Calculated properties

| compound | space group | theory | result |
|---|---|---|---|
| ScNb2Fe9 | R-3m | r²SCAN | states at the Fermi level 0.56 per eV per atom |
| InZr2S4 | P2/m | r2SCAN+rVV10 | elastic constant (C46) -0.7 GPa |